Simulation summary

transition-state theory on rev-vdW-DF2//r2SCAN+rVV10 predicts that the reaction OH* + Hhfac → hfac* + H2O (Hhfac = hexafluoroacetylacetone (enol)) on amorphous SiO2 with 4.1 OH per 100 Å² of surface (10 Pa gas pressure, 1.45 nm² cell) (remark: this method missed its lab check on sticking probabilities; one patch of a glass that a learned potential made; the slab has a lower form) has a base-10 logarithm of the per-site net rate in s⁻¹ at 150 °C, assuming no competing reactions of -8.2, a base-10 logarithm of the per-site net rate in s⁻¹ at 250 °C, assuming no competing reactions of -7.3, a base-10 logarithm of the per-site net rate in s⁻¹ at 350 °C, assuming no competing reactions of -6.7 and a base-10 logarithm of the per-site net rate in s⁻¹ at 450 °C, assuming no competing reactions of -6.2. HISS gives an interstitial O2 molecule in amorphous In-Zn oxide (In:Zn = 1:3) (at a site beside a void where it rests at charge 0 as a triplet O2 molecule, with O bonded to no metal, and O bonded to no metal) (remark: a learned potential made the glass; not checked against measurements, and a related check on crystals missed; one site in one model) an effective correlation energy U_eff of -0.03 eV. harmonic transition-state theory on r2SCAN+rVV10//rev-vdW-DF2 predicts that the dissociation of adsorbed AlHF into adsorbed AlH and F on Rh(111) (remark: the same calculation in rev-vdW-DF2 missed its lab check on barriers; the slab's lower magnetic state isn't used) has a 300 °C reverse rate constant per site at unit coverages, log10(k/s⁻¹) of 11.3. ωB97M-V/SMD//B3LYP-D4 with 12 explicit outer waters plus a DLPNO-CCSD(T) correction found without them gives the ligand exchange [TaO(OH)3(H2O)2] + C4H7NO4 → [Ta(C4H5NO4)(OH)3] + 3 H2O in water (ligand, in any protonation state: iminodiacetate) (remark: not checked against measurements, and ωB97M-V/SMD's mean absolute error on binding constants is 1.8 log units) a log K at 25 °C of 2.1. PBE0-D3(BJ) predicts that the gas-phase reaction Fe(C6H6)(chd) → Fe(C6H6) + chd (chd: 1,3-cyclohexadiene) has a shortest Fe-C distance to the leaving group in the reactant geometry of 1.986 Å, a longest Fe–C distance to the leaving group in the reactant of 2.039 Å, a total Mayer-Wiberg bond order to the leaving ligand of 1.93, a Bader fragment charge of the leaving ligand before dissociation of -0.49 e and an electronic bond dissociation energy without fragment relaxation of 406 kJ/mol. rev-vdW-DF2 gives AlCpCl adsorbed on Al/Rh-terminated RhAl(110) (remark: some starts fell apart, so it may be short-lived) an intramolecular Al–Cl bond length of the adsorbed species of 2.14 Å. r2SCAN predicts that a Zn atom (bonded to 4 O at 1.94 to 2.10 Å) in amorphous In-Ga-Zn-O (In:Ga:Zn = 1:3:2) (pristine structure from quench run 4) (remark: such values missed their lab check; a learned potential made the glass) has an electric quadrupole interaction constant C_Q(⁶⁷Zn) of 16.7 MHz and a quadrupolar asymmetry parameter η_Q of 0.47. rev-vdW-DF2//r2SCAN+rVV10 predicts that the ligand transfer F* + SnCl4 → Cl* + SnFCl3, which hands Cl to a top Al atom (originally bonded to 5 F) on fivefold-coordinated site on the α-AlF3 (01-12) surface (surface area of 1.92 nm² per cell) (remark: r2SCAN+rVV10 missed its lab check on barriers; no saddle was found; the ligand ends on another atom) has a ΔE‡ relative to the adsorbed state of 1.78 eV. r2SCAN+rVV10 + harmonic transition-state theory on rescaled r2SCAN geometries and vibrations gives F migration by the interstitial mechanism in Ru2Al3 (space group I4/mmm) (in the fastest direction, within the (001) plane, under 1 bar each of HF and H2, as if the solution stayed dilute and no compound formed) (remark: not checked against measurements; the barrier differs much at the rougher settings that chose the path) a log10 permeability in atoms/(m·s) at 100 °C of -23.2, a log10 permeability in atoms/(m·s) at 400 °C of -5.1 and a log10 permeability in atoms/(m·s) at 800 °C of 3.5. r2SCAN-D4//rev-vdW-DF2 predicts that solid Ir(C5Me5)(allyl)(C2F5) (C2F5 has SMILES F[C-](F)C(F)(F)F) (molecular solid crystallizing in P-1, primitive cell containing 4 formula units) (remark: the same calculation in rev-vdW-DF2 missed its lab check on differences between like compounds) has an energy of sublimation in the static-lattice approximation of 111.8 kJ/mol, a ΔH_sub(298 K) estimated as ΔE_static − 2RT of 106.9 kJ/mol and a D4 dispersion contribution to the static sublimation energy of 64.0 kJ/mol. ωB97M-V//ωB97X-D3(BJ) predicts that the electron-impact fragmentation of MnI(CO)5 gas into the cation Mn(CO)5⁺ and the atomic anion I⁻ (remark: not checked against measurements; far from the other functionals) has a 0 K thermochemical threshold energy of 6.53 eV. DD-RSH-CAM predicts that interstitial Mg in alpha-Si3N4 (space group P31c) (remark: a lower state may be missing; this method missed its lab check) has a charge-state transition level (0/2+) referenced to the VBM of 4.89 eV and a charge-state transition level (0/2+) under the CBM of 2.37 eV. transition-state theory on optB88-vdW//r2SCAN+rVV10 predicts that the reaction O-H* + benzaldehyde → O-(benzaldehyde·H)* on amorphous Al2O3 with 7.2 OH per 100 Å² of surface (10 Pa gas pressure, 1.11 nm² cell) (remark: r2SCAN+rVV10 missed its lab check on sticking probabilities; a higher saddle may lie on the way; no saddle was found; one patch of a glass that a learned potential made; other bonds change too; the path is probably at a poor site; the slab has a lower form) has a log10(r_fwd / s⁻¹) per site at 250 °C, reverse reaction neglected of 4.3. r2SCAN+rVV10 gives the reaction MoF6 → MoF5* + F* on amorphous TiO2 with 4.1 OH per 100 Å² of surface (A = 1.46 nm² per cell) (remark: one patch of a glass that a learned potential made) a QTAIM charge of the reacting O atom at the transition state of -1.09 e, a QTAIM charge of the reacting Ti atom at the transition state of 2.36 e, a QTAIM charge of the reacting Mo atom at the transition state of 3.17 e and a QTAIM charge of the reacting F atom at the transition state of -0.69 e. r2SCAN+rVV10 predicts that the etch step (*Si)2(*SiF)Si• + ClF3(g) → (*Si)2(*SiF)SiF + ClF2(g) (the dangling bond taking F from ClF3) on (2×1) Si(100) with F on every dimer atom, one each (surface area of 1.18 nm² per cell) has a zero-point vibrational energy correction to the adsorption energy before reaction of 0.02 eV. optB88-vdW//rev-vdW-DF2 gives CCCC* → CCC* + C* on Si-terminated Mo3Si(110) (remark: the same calculation in rev-vdW-DF2 missed its lab check) an activation barrier relative to the adsorbed reactant of 1.87 eV. PBEsol (partly with r2SCAN force constants) + T-matrix and Boltzmann transport gives interstitial H in AlSb (space group F-43m) (charge -1, no free-carrier scattering, 1e20 defects/cm³) (remark: the same calculation in r2SCAN missed its lab check on dopants that give free carriers; the defect's scattering is probably a little low) a relative decrease in lattice thermal conductivity κ_L at 300 K of 43 % and a defect contribution to the thermal resistivity at 300 K of 18 m K/kW. DD-PBE0 gives one added water molecule (whole or as two hydroxyls) in amorphous Ga-Zn oxide (Ga:Zn = 5:1) (at a site beside a void where it rests at charge 0 as two hydroxyls, with O bonded to Ga at 1.93 Å, Ga at 2.11 Å, Ga at 2.11 Å, and O bonded to Ga at 1.93 Å, Ga at 1.97 Å, Fermi level at the conduction band minimum, against water vapour) (remark: a learned potential made the glass; not checked against measurements, and a related check on crystals missed; without dispersion; one site in one model) a formation energy in charge state 0 of -0.51 eV. r2SCAN+rVV10 gives (Ca, Nb)-codoped t-ZrO2 (P42/nmc) with dopants on 3.12% and 6.25% of cation sites, respectively (fully relaxed Zr29Nb2CaO64 supercell, one special quasi-random structure) (remark: this method missed its lab check) a tr(ε^S)/3 (static, relative) of 43.8, an ε_min^S (static, smallest principal value) of 20.6, an intermediate principal static dielectric constant at constant strain of 52.9 and a largest principal static dielectric constant at fixed strain of 58.0. HSE06 on r2SCAN geometries gives a Zn atom (bonded to 4 O; 3.97 Å from the defect) at an O vacancy (charge +2; the missing O was bonded to 1 In and 2 Ga; nearest metals In at 2.5 Å, Ga at 2.6 Å, Ga at 2.8 Å, Zn at 3.3 Å and Zn at 3.3 Å) in InGaZnO4 (amorphous, low density, 4.75 g/cm³) (remark: such values missed their lab check; a learned potential made the glass) an electric quadrupole interaction constant C_Q(⁶⁷Zn) of 25.9 MHz. r2SCAN+rVV10 predicts that TiO2 (rutile phase, 8-f.u. supercell, 2 Ti replaced with Si) (single SQS, zero stress, space group Cm, ideal rutile axes with a ≤ b) (remark: not checked against measurements; the cell is polar, so this may be a frozen ferroelectric's response; undoped rutile TiO2 comes out much too soft; includes local shifts around the defects) has a point-charge polarization with formal ionic charges of 4.1 μC/cm2. DD-PBE0 on HSE06 geometries predicts that a Ni-on-Si substitution in 4H-silicon carbide (4H polytype, charge -2, spin 1, on the hexagonal site of Si, about C3v symmetry, nucleus: C with 3 Si at 1.81 Å and 1 Ni at 2.03 Å, 2.03 Å from the atom with the most spin) has an isotropic HFCC for ¹³C of -2.62 MHz, a dipolar ¹³C hyperfine coupling constant T (A∥ = a_iso + 2T) of 0.64 MHz and a site spin magnetisation (Voronoi-cell integration) of 0.027 electrons. RPBE predicts that the Σ25(430)[001] symmetric tilt boundary in an fcc Cu bicrystal (remark: not checked against measurements; may depend on the cell's size) has an ideal work of separation of 2.22 J/m^2. rev-vdW-DF2 predicts that PF2 adsorbed on Mo(110) has a net Bader charge of the adsorbate of -0.70 e, an adsorbate-induced work function change, one adsorbate per 1.12 nm² of 0.46 eV and a highest harmonic wavenumber of the adsorbate of 719 cm⁻¹.